Simulation summary

r²SCAN+rVV10 gives CrMn3Te8 (No. 166) (remark: metallic, and in good metals electrons carry most of the heat) a ratio of bulk to shear moduli (K/G) of 2.43, a longitudinal sound velocity of 2.74 km/s, a transverse acoustic velocity of 1.41 km/s, a mean sound velocity vm of 1.58 km/s, a TD of 157 K and a glass limit of κ_lat of 0.34 W/m·K.

DFT (r2SCAN) predicts that NdCdTl (P63/mmc) (remark: metallic, and in good metals electrons carry most of the heat) has a ratio of bulk to shear moduli (K/G) of 1.68, a longitudinal sound velocity of 3.34 km/s, a transverse acoustic velocity of 1.93 km/s, a mean sound velocity vm of 2.14 km/s, a TD of 213 K and a glass limit of κ_lat of 0.45 W/m·K.

DFT (r2SCAN) predicts that InZnAu4Sc2 (No. 166) (remark: metallic, and in good metals electrons carry most of the heat) has a ratio of bulk to shear moduli (K/G) of 4.72, a longitudinal sound velocity of 3.54 km/s, a transverse acoustic velocity of 1.44 km/s, a mean sound velocity vm of 1.63 km/s, a TD of 184 K and a glass limit of κ_lat of 0.51 W/m·K.

DFT (r2SCAN) predicts that CsAlH5As3O12 (Cc) has a ratio of bulk to shear moduli (K/G) of 1.71, a longitudinal sound velocity of 4.41 km/s, a transverse acoustic velocity of 2.53 km/s, a mean sound velocity vm of 2.81 km/s, a TD of 368 K and a glass limit of κ_lat of 1.0 W/m·K.

r²SCAN+U gives BaMoO3 (P4/mmm) (remark: metallic, and in good metals electrons carry most of the heat) a ratio of bulk to shear moduli (K/G) of 1.80, a longitudinal sound velocity of 6.67 km/s, a transverse acoustic velocity of 3.77 km/s, a mean sound velocity vm of 4.19 km/s, a TD of 523 K and a glass limit of κ_lat of 1.4 W/m·K.

DFT (r2SCAN) gives YMg2CBi (No. 123) (remark: metallic, and in good metals electrons carry most of the heat) a ratio of bulk to shear moduli (K/G) of 1.25, a longitudinal sound velocity of 5.23 km/s, a transverse acoustic velocity of 3.26 km/s, a mean sound velocity vm of 3.59 km/s, a TD of 392 K and a glass limit of κ_lat of 0.88 W/m·K.

DFT (r2SCAN) predicts that Al4AgSc5 (No. 123) (remark: metallic, and in good metals electrons carry most of the heat) has a ratio of bulk to shear moduli (K/G) of 2.04, a longitudinal sound velocity of 6.04 km/s, a transverse acoustic velocity of 3.29 km/s, a mean sound velocity vm of 3.67 km/s, a TD of 407 K and a glass limit of κ_lat of 0.97 W/m·K.

r²SCAN+U gives RhFeTeO6 (No. 102) a ratio of bulk to shear moduli (K/G) of 2.33, a longitudinal sound velocity of 7.27 km/s, a transverse acoustic velocity of 3.80 km/s, a mean sound velocity vm of 4.25 km/s, a TD of 571 K and a glass limit of κ_lat of 1.7 W/m·K.